Simulation summary

Task: estimate the DFT (PBEsol) result for P replacing Si at the (011) twin boundary in C54-phase TiSi₂ (one solute atom per 1.13 nm², with a the shortest axis and c the longest) (remark: not checked against measurements; the fracture surfaces are metastable).
Answer: solute-induced change in the work of separation per solute atom in the Rice-Wang model, lowest-energy site on either fracture surface (negative = embrittling) -0.43 eV

Q: What does DFT (PBEsol) give for Cl at the Σ11 (113)[1-10] symmetric tilt grain boundary in fcc Ir (one solute atom per 0.86 nm²) (remark: only its sign in r2SCAN was checked against measurements)?
A: The solute-induced change in the work of separation per solute atom in the Rice-Wang model, lowest-energy site on either fracture surface (negative = embrittling) is -5.57 eV.

Task: estimate the RPBE result for palladium at the Σ5 (310)[001] symmetric tilt grain boundary in fcc copper (one solute atom per 0.81 nm²) (remark: only its sign in r2SCAN was checked against measurements).
Answer: Δ(2γ_int) per solute atom in the Rice-Wang model, solute in the as-cleaved position (negative = embrittling) 0.32 eV

Q: What does DFT (PBEsol) give for S substituting for Co at the coincidence interface of Si-terminated CoSi2(111) with Si-terminated 3C-SiC(111) (one solute atom per 1.10 nm², matched at 9:13 surface cells, rotated by 13.9°, SiC strained by 1.5% and 1.5%) (remark: the same calculation in r2SCAN missed its lab check; an idealized interface, with no sites tried inside the SiC)?
A: The Δ(2γ_int) per solute atom in the Rice-Wang model, solute on the CoSi₂ fracture surface (negative = embrittling) is -1.61 eV.